Calculated properties

At the r2SCAN ΔSCF on r2SCAN+rVV10 geometries level, a C atom (in C2H5Zn; bonded to 2 H, C and Zn) of the adsorbed product of the step ZnEt2 → ZnEt* + Et* on bare Co(0001) (coverage 1.19 per nm²) (remark: not checked against measurements; the product may have lower forms; the hole is probably overscreened in this small cell) shows a core-level C 1s binding-energy shift (relative to C bonded to 2 H, C and Zn in gaseous ZnEt2, after adding the adsorbate-free surface's work function) of -1.18 eV and a final-state (screening) part of the C 1s shift (relative to C bonded to 2 H, C and Zn in gaseous ZnEt2, after adding the adsorbate-free surface's work function) of -2.10 eV. According to r2SCAN with a full core hole, an O atom (neighbours Ga at 1.91 Å (which has 5 O), Zn at 1.92 Å (5 O), Ga at 2.07 Å (5 O), Zn at 2.13 Å (5 O); 3.68 Å from the defect) at an O vacancy (charge 0; the missing O was bonded to 3 Ga; nearest metals Ga at 1.6 Å, Ga at 1.7 Å, Ga at 2.1 Å, Zn at 2.8 Å and Ga at 3.0 Å) in amorphous gallium-zinc oxide (5:1 Ga:Zn) (broadened by 1 eV, energy scale aligned to the experimental peak of ZnO) (remark: not checked against measurements; a learned potential made the glass) has an O K-edge XANES peak height (absolute cross section, peak 1 of 2) of 0.66 Mb and an absolute height of the 2nd of 2 peaks in the oxygen K-edge absorption spectrum of 1.03 Mb. At the HSE06 on r2SCAN geometries level, an O atom (bonded to 1 Ga and 3 Zn; 3.70 Å from the defect) at interstitial H (charge -1; as a hydroxyl; nearest metals Ga at 2.5 Å, Zn at 2.6 Å, Zn at 2.7 Å, Zn at 2.8 Å and Ga at 2.8 Å) in amorphous gallium-zinc oxide (1:2 Ga:Zn) (remark: such values missed their lab check; a learned potential made the glass; metals trap two of the electrons, and in HSE06 such forms are almost never as stable as charge +1) shows a ¹⁷O QCC (C_Q) of -2.83 MHz. According to HSE06-D3(BJ)//r2SCAN+rVV10, a neutral O atom on C's site in H-covered 4H-SiC(11-20) (1.07 nm² cell) (remark: r2SCAN+rVV10 missed its lab check; includes a rearrangement of the surface; the dopant has lost some of that site's bonds) has a segregation energy from the fifth atomic layer to the fourth atomic layer (negative if favourable) of 0.14 eV. According to transition-state theory on RPBE//r2SCAN+rVV10, the etch step *Zn + *SH + HF(g) + H2O(g) → *Zn-F + H2O(g) + H2S(g) (HF turning SH into H2S, with H2O as the proton's relay) on zinc-blende ZnS(110), with one H2S for each top Zn, a third of them split into SH and H (1.22 nm² cell) (remark: not checked against measurements; a lower path may exist; the products lie above the transition state; the reference surface relaxed to a lower form) has a log10 of the rate constant (s⁻¹) from the adsorbed state at 25 °C of -7.1, a log10 of the rate constant (s⁻¹) from the adsorbed state at 250 °C of 1.0 and a log10 of the rate constant (s⁻¹) from the adsorbed state at 600 °C of 5.3. According to B2GP-PLYP-D3(BJ)//ωB97X-D3(BJ), gaseous Co(NO) (name: nitrosylcobalt) (remark: the double hybrid and the other functionals disagree; a ground state's spin is unsure; lacks the spin-orbit correction) has an ionisation energy (vertical) of 6.71 eV. According to r2SCAN+rVV10, BCl3 adsorbed on Si(111), with one F on each top Si atom (coverage 0.87 per nm², intact) (remark: an idealized termination; at best metastable, as a reacted form is lower in r2SCAN+rVV10) has a surface distortion energy of 0.00 eV, an E_def(adsorbate) of 0.00 eV, an adsorbate-slab interaction energy, excluding deformation energies of -0.24 eV, a non-local van der Waals contribution to the adsorption energy of -0.19 eV, a zero-point energy change upon adsorption (ΔZPE) of 0.01 eV and a highest harmonic vibrational frequency of the adsorbate of 946 1/cm. According to GGA-PBEsol, the band of the bend of OH bonded to Ru and Si (one mode per cell) at the reacting site before the step O-Ru(C5H5)* + H2O + H2O → O-Ru(OH)* + CpH + H2O (earlier: RuCp2 binds at O-H and loses Cp as CpH) on α-cristobalite SiO2(101) with 4.9 single silanols per nm² (1.6 nm² cell) (remark: not checked against measurements; rough, from few k-points) has an IIR per cell (in-plane, x + y) of 370 km/mol.